Computed values

adsorbate-free Mo(110), band of the rock of CH3 bonded to Al and Mo (the higher in wavenumber of 2 such; one mode per cell) at the reacting site after the step AlHMe2 → AlMe2* + H*, 1.1 nm² supercell by r2SCAN+rVV10 (remark: such values missed their lab check in r2SCAN+rVV10; the product may have lower forms) → wave number (harmonic) 642 cm⁻¹, vibrational wavenumber in the harmonic approximation with hydrogen exchanged for deuterium 489 cm⁻¹
TaN [P6̄2m], Au interstitial migration by r2SCAN meta-GGA (remark: not checked against measurements) → diffusion barrier along [001] 3.35 eV, upper bound on the migration barrier for three-dimensional diffusion 3.73 eV, true interstitial energy above the ground-state configuration on a host lattice site 0.69 eV, interstitial migration energy Em along a path that never takes a substitutional site 3.04 eV
amorphous SiO₂ presenting 1.4 free OH per nm², reaction Si(acac)2* + Hacac(g) → Si(acac)3* + H* (on O) at a top Si atom (originally bonded to 4 O), surface unit cell of 1.45 nm² by HSE06-D3(BJ)//r2SCAN+rVV10 (remark: not checked against measurements; a state may be metastable; another Si also takes a fifth neighbour, which the equation doesn't show; crowded by its periodic images; one patch of a glass that a learned potential made; the site is in a strained three-membered ring; the surface is metastable, as it has a lower form) → energy of reaction for ligand uptake -0.46 eV
aqueous cleavage of the Si-O bond of Si(OH)2-O in the ring Si(OH)2O(SiH2O)3 (a cluster model of SiO2) by HF with HCl, 3 additional explicit water molecules, 1 M preassociated etchant, associative pathway by ωB97M-V/C-PCM//B3LYP-D4 (remark: this method missed its lab check) → Gibbs free energy of the reactant complex relative to the separated reactants at 25 °C 24.1 kJ mol⁻¹, Gibbs energy change at 25 °C on going from the separated reactants to transition state 1 (Si-F formation accompanied by 3 H transfers) 58.0 kJ mol⁻¹, Gibbs energy change from the separated reactants to the first intermediate (adduct) at 25 °C 15.3 kJ mol⁻¹, relative free energy of the second transition structure (H transfer) at 25 °C, with the sum of the isolated reactants set to zero 55.6 kJ mol⁻¹, Gibbs free energy change from the separated reactants to the second intermediate, an adduct, at 25 °C 40.0 kJ mol⁻¹, Gibbs free energy change for forming the third intermediate (adduct) from the isolated reactants at 25 °C 41.7 kJ mol⁻¹
zinc-blende GaAs [F4̄3m], H-N pair (Hᵢ–N_As), spin magnetic moments of 0 and 1 μB in charge states +1 and 0, respectively by r2SCAN meta-GGA (remark: from an extrapolated curve; such barriers missed their lab check, and real ones can be far lower) → Eb,p (classical, CC diagram, q = 0 before capture) 0.08 eV
β-Ga₂O₃, S-C pair (S_O–C_O), S = 1/2 center of charge +1 and roughly C1 symmetry, on one O site coordinated by 3 Ga at 1.91 Å on average and another by 3 Ga at 1.91 Å on average by PBEsol on HSE06 geometries (remark: this charge is never the stable one) → summed spin population Σρ(C) 0.57 electrons, summed spin population Σρ(Ga) 0.10 electrons, summed spin population Σρ(O) 0.19 electrons, summed spin population Σρ(S) 0.14 electrons
baddeleyite-type HfO₂, Cu-In pair (Cuᵢ–In_Hf), charge state -1, total spin 1/2, approximate point group C1 by DD-PBE0 on HSE06 geometries (remark: this charge is never the stable one) → summed spin population Σρ(Cu) 0.26 electrons, summed spin population Σρ(Hf) 0.37 electrons, summed spin population Σρ(In) 0.00 electrons, summed spin population Σρ(O) 0.37 electrons
diamond(111), with one H on each top C atom, C atom (in C2H5Zn; bonded to 3 H and C) of the adsorbed product of the step C-H* + ZnEt2 → C-ZnEt* + C2H6, coverage 1.14 per nm² by r2SCAN ΔSCF on r2SCAN+rVV10 geometries (remark: its lab check passed, but had no case like this; the product may have lower forms) → EB(C 1s) (adsorbate-free surface E_vac = 0, calibrated to one experimental line) 289.04 eV, ΔBE(C 1s) vs. the substrate peak 0.84 eV, initial-state contribution to the substrate-referenced carbon 1s binding-energy shift -0.51 eV, C 1s core-level shift from the substrate line (final-state part only) 1.35 eV